Calculated properties

| Formula | Space group | Method | Volume [Å³/atom] |
|---|---|---|---|
| TiGeSi | F222, orthorhombic | GGA-PBEsol | 14.7 |
| Ca2ScVO6 | I4/m | CHGNet 0.3.0 (machine-learned potential) | 11.8 |